We ran r2SCAN on spinel Al2CdS4 (Fd-3m, no. 227) and found that its net magnetization is 0.00 Bohr magnetons per atom.

We ran r2SCAN on alpha-LiO8PrW2 (remark: 4f moments left out) and found that its net magnetization is 0.00 Bohr magnetons per atom.

When Bi4InLa2 (P-4m2, no. 115) is calculated with r²SCAN+rVV10, the net magnetization is 0.00 Bohr magnetons per atom.

When CrB-type ScSi (Cmcm, no. 63) is calculated with r2SCAN, the net magnetization is 0.00 Bohr magnetons per atom.

We ran HSE06 on beta-O4Tl3V and found that its net magnetization is 0.00 Bohr magnetons per atom.

When Ga10O16Zn (R3m, no. 160) is calculated with r2SCAN, the net magnetization is 0.00 Bohr magnetons per atom.

We ran r²SCAN+rVV10 on C2UW (Pnma, no. 62) and found that its net magnetization is 0.00 Bohr magnetons per atom.

We ran r2SCAN on GaHf36P17Sn18 (P-3m1, no. 164) and found that its net magnetization is 0.00 Bohr magnetons per atom.

We ran r²SCAN+rVV10 on Sr (Im-3m, no. 229) and found that its net magnetization is 0.00 Bohr magnetons per atom.

When O4SnTi (I4_1md, no. 109) is calculated with r2SCAN, the net magnetization is 0.00 Bohr magnetons per atom.

When CeCuGe2Ni (P4/nmm, no. 129) is calculated with r2SCAN (remark: the magnetic order is undecided), the net magnetization is 0.00 Bohr magnetons per atom.

When CuHg2GaS4 (Cm) is calculated with HSE06, the net magnetization is 0.00 Bohr magnetons per atom.

When Ir2LaTa2 (I4/mmm, no. 139) is calculated with r2SCAN, the net magnetization is 0.00 Bohr magnetons per atom.

We ran r²SCAN+U on LiO48Sr7W16 (P1, no. 1) and found that its net magnetization is 0.21 Bohr magnetons per atom.

When LaN2OTa (Fmmm, no. 69) is calculated with r2SCAN, the net magnetization is 0.00 Bohr magnetons per atom.

We ran r2SCAN on LiPS4Zn (I-4, no. 82) and found that its net magnetization is 0.00 Bohr magnetons per atom.